DFT results

| Formula | System | Functional | Remark | Log10 of the uptake rate on Mo(110) over that on AlN (250 °C) | Log10 of the uptake rate on Mo(110) over that on AlN (550 °C) |
|---|---|---|---|---|---|
| bare Mo(110) compared with AlN(0001) terminated on its top Al atoms by NH<sub>2</sub> (three sites in four) and NH<sub>3</sub> (one site in four) | initial uptake of MoCl5 after the inhibitor aniline (100 Pa; a full layer wherever it stays), at 10 Pa precursor | transition-state theory on optB88-vdW//r2SCAN+rVV10 (no better than guessing on published processes) | r2SCAN+rVV10 missed its lab check on sticking probabilities; first steps on ideal surfaces, not a film's selectivity; this approach missed its lab check on selectivity; uptake on AlN may be too low | 2.9 | 1.6 |